At the r2SCAN+rVV10 level, barium lutetium indium selenide (Ba₂LuInSe₅) (Cmc2₁, #36) shows an In–Se nearest-neighbor distance of 2.52 Å, a Lu–Se nearest-neighbor distance of 2.70 Å and a Ba–Se nearest-neighbor distance of 3.25 Å.
At the r2SCAN level, scandium tantalum indium nitride (Sc₄Ta₂In₃N₃) (C2/c, #15) shows a Ta–N nearest-neighbor distance of 2.14 Å, a Sc–N nearest-neighbor distance of 2.20 Å and a smallest indium–indium separation d_min of 3.04 Å.
At the r2SCAN level, RbLiN2H4S2O6 (P-1) shows a N–H nearest-neighbor distance of 1.02 Å, a S–O nearest-neighbor distance of 1.45 Å, a Li–O nearest-neighbor distance of 1.90 Å and a Rb–O nearest-neighbor distance of 2.88 Å.
According to r2SCAN, cerium titanium germanide (CeTiGe) (I4/mmm, #139) has a Ti–Ge nearest-neighbor distance of 2.78 Å and a Ce–Ge nearest-neighbor distance of 3.08 Å.
According to r2SCAN+rVV10, rubidium cadmium phosphide (RbCdP) (P6̄m2, #187) has a Cd–P nearest-neighbor distance of 2.53 Å and a Rb–Cd nearest-neighbor distance of 3.67 Å.
At the r2SCAN level, intermetallic MgZrCuZn (F4̄3m, #216) shows a Mg–Cu nearest-neighbor distance of 2.79 Å, a Mg–Zn nearest-neighbor distance of 2.79 Å and a Zr–Cu nearest-neighbor distance of 2.79 Å.
At the r2SCAN+rVV10 level, Eu₂IBr₃ (P6₃mc, #186) shows a Eu–Br nearest-neighbor distance of 3.01 Å and a Eu–I nearest-neighbor distance of 3.23 Å.
According to r2SCAN, intermetallic Sc₂NiCu (P4/mmm, #123) has a Sc–Cu nearest-neighbor distance of 2.76 Å and a Sc–Ni nearest-neighbor distance of 2.76 Å.
According to r2SCAN, bismuth zinc fluoride (BiZnF₅) (P2₁/c, #14) has a Zn–F nearest-neighbor distance of 1.95 Å and a Bi–F nearest-neighbor distance of 2.16 Å.
According to r2SCAN, RuRhPt2 (R3m) has a Ru–Rh nearest-neighbor distance of 2.60 Å and a smallest platinum–platinum separation d_min of 2.73 Å.
According to r2SCAN, intermetallic MnIrZnGa (F4̄3m, #216) has an Ir–Zn nearest-neighbor distance of 2.62 Å, a Mn–Ga nearest-neighbor distance of 2.62 Å and a Mn–Zn nearest-neighbor distance of 2.62 Å.
According to r2SCAN, lanthanum rhodium copper germanide (La₃Rh₂Cu₂Ge₄) (Immm, #71) has a Cu–Ge nearest-neighbor distance of 2.40 Å, a Rh–Ge nearest-neighbor distance of 2.50 Å, a La–Cu nearest-neighbor distance of 3.21 Å and a La–Ge nearest-neighbor distance of 3.22 Å.